{"formula": "tungsten at the coincidence-lattice interface between the (111) face of Rh and the (001) face of TiN", "case": "areal solute density 1/1.00 nm⁻², commensurate 16:11 surface cells, θ = 4.3°, ε(TiN) = 2.4%, -0.8%", "xc": "r²SCAN", "remark": "not checked against measurements; an idealized interface, with no sites tried inside the TiN; the host has moments that may be an artifact", "surface segregation energy, substitutional solute in bulk Rh to the TiN fracture surface, negative if bound [eV]": 6.32}